InAlSb2 in P3m1
functional: PBE+D3(BJ)
ΔH_f: -0.05 eV atom⁻¹